Calculated properties

When a (11-20)-oriented surface of In2PAs (R3m, No. 160) (8.6-Å-thick slab) is calculated with PW91 (remark: doubtful: it includes the strain energy of another functional's geometry), the E_surf is 0.50 J m⁻².